DFT results

Task: estimate the r²SCAN+rVV10 result for Au1 Bi2 Te1 in R-3m.
Answer: spectral width of the hyperbolic regime 0.00 eV and avg. Im ε$_{inter}$ for λ from 800 to 2500 nm 39

Task: estimate the HSE06 result for trigonal AcTlI in P$\bar{3}$m1.
Answer: theoretical E$_{g}$ (direct) 0.73 eV, theoretical electronic band gap E$_{g}$ with SOC included 0.45 eV and theoretical smallest direct gap including spin–orbit coupling (SOC) 0.54 eV

Q: What does r2SCAN give for rhombohedral AgPd$_{8}$La$_{3}$ in R3m?
A: The ⟨q$_{Bader}$⟩(La) is 1.51 e, the ⟨q$_{Bader}$⟩(Pd) is -0.54 e and the ⟨q$_{Bader}$⟩(Ag) is -0.20 e.

Q: What does r²SCAN+rVV10 give for monoclinic In$_{2}$SiF$_{8}$ in C2/m?
A: The energy separation ΔE to the next valence band is 2.24 eV.

Q: What does r2SCAN give for monoclinic ScYCa$_{2}$Se$_{4}$ in P2/m?
A: The volume per atom is 23.8 Å³/atom.

Task: estimate the r2SCAN result for Ca2InGe in Amm2.
Answer: imaginary part of the dielectric constant due to interband transitions at 3 eV 13 and imaginary part of the dielectric constant due to interband transitions at 5 eV 5.6

Q: What does r2SCAN give for Mg3Ni2Sn in Fd-3m?
A: The ⟨q$_{Bader}$⟩(Mg) is 1.43 e, the ⟨q$_{Bader}$⟩(Ni) is -1.90 e and the ⟨q$_{Bader}$⟩(Sn) is -0.50 e.

Task: estimate the r²SCAN shifted to the HSE06 gap result for hexagonal AlLuCO in P6$_{3}$mc.
Answer: n$_{⊥c}$ (λ = 589 nm) 2.75 and refractive index n$_{c}$ at 589 nm 2.46